{"compound": "Al3Cu2Ni(10-10) surface", "space_group": "P-3m1", "system": "3.6 Å film", "method": "DFT (PBE)", "electronic density of states near the Fermi level (within about 0.2 eV) [states/eV per atom]": 0.479}
{"compound": "tetragonal Si2W(001) surface", "space_group": "I4/mmm", "system": "11.7 Å film", "method": "WC", "electronic density of states near the Fermi level (within about 0.2 eV) [states/eV per atom]": 0.517}
{"compound": "alpha-SiZr(100) surface", "system": "3.5 Å film", "method": "DFT (LDA)", "electronic density of states near the Fermi level (within about 0.2 eV) [states/eV per atom]": 0.885}
{"compound": "GeHfNiSi(100) surface", "space_group": "Pmn21", "system": "5.8 Å film", "method": "DFT (LDA)", "electronic density of states near the Fermi level (within about 0.2 eV) [states/eV per atom]": 0.591}
{"compound": "orthorhombic Ag3Sn(100) surface", "system": "9.5 Å film", "method": "PBE+D3", "electronic density of states near the Fermi level (within about 0.2 eV) [states/eV per atom]": 0.269}
{"compound": "IrSi2Ti(010) surface", "space_group": "Pmc21", "system": "9.3 Å film", "method": "DFT (PBE)", "electronic density of states near the Fermi level (within about 0.2 eV) [states/eV per atom]": 0.692}
{"compound": "CeGe2Mn2(100) surface", "space_group": "I4/mmm", "system": "7.9 Å film", "method": "DFT (PBEsol)", "remark": "doubtful", "electronic density of states near the Fermi level (within about 0.2 eV) [states/eV per atom]": 1.346, "spin polarization near the Fermi level [%]": -48.02, "maximum spin magnetic moment on a single atom [μB]": 2.643}
{"compound": "NiFe", "space_group": "C2", "method": "DFT (r2SCAN)", "electronic density of states near the Fermi level (within about 0.2 eV) [states/eV per atom]": 0.486, "spin polarization near the Fermi level [%]": -47.25, "maximum spin magnetic moment on a single atom [μB]": 2.944, "observed": "Fe0.5Ni0.5 (alloy, Fm-3m): ordered moment = 2.54 μB (single crystal, for Fe, 300 K, disordered, neutron scattering)"}
{"compound": "ordered NiGe0.5Si0.5", "space_group": "P21", "method": "DFT (PBE)", "electronic density of states near the Fermi level (within about 0.2 eV) [states/eV per atom]": 0.389}
{"compound": "CuInO2", "space_group": "P3m1", "system": "(11-20) surface, 8.6 Å film", "method": "DFT (PBEsol)", "electronic density of states near the Fermi level (within about 0.2 eV) [states/eV per atom]": 0.576}
{"compound": "AuCuSn2(11-20) surface", "space_group": "P-3m1", "system": "8.5 Å film", "method": "PBEsol+D3", "electronic density of states near the Fermi level (within about 0.2 eV) [states/eV per atom]": 0.433}
{"compound": "IrCoGeSi", "space_group": "P21", "system": "(100) surface, 18.4 Å film", "method": "r²SCAN+rVV10", "electronic density of states near the Fermi level (within about 0.2 eV) [states/eV per atom]": 0.512}